DFT results

CeSi2 (I41/amd); DFT (r2SCAN) (remark: the magnetic order is undecided); magnetic moment per atom: 0.30 μ_B/atom
AlSi4C4N (R3m, No. 160); HSEsol; magnetic moment per atom: 0.00 μ_B/atom
CoRuF6 (R-3, No. 148); r2SCAN+U; magnetic moment per atom: 0.00 μ_B/atom
RaMgPt2 (I4/mcm); DFT (r2SCAN); magnetic moment per atom: 0.00 μ_B/atom